First-principles data

## hydrogen interstitial near the interface between monoclinic HfO$_{2}$(001) and amorphous SiO$_{2}$, 4.7 Å into the monoclinic HfO2 from interface 1, bonded to 1 O at charge +1, bonded to 3 Hf at charge -1
HSE06 results
remark: one site in one model; this method missed its lab check; includes rebonding
configuration-coordinate difference ΔQ between the +1 and -1 charge states: 6.7 amu^½ Å

## c-Si, Se–vacancy pair, net spin 2 μB at charge 0 and 1 μB at charge -1
HSE06 results
remark: the spin is unsure
configuration-coordinate difference ΔQ between the q = 0 and q = -1 equilibrium geometries: 2.30 amu^½ Å
peak atomic displacement for the 0/-1 charge-state pair: 0.20 Å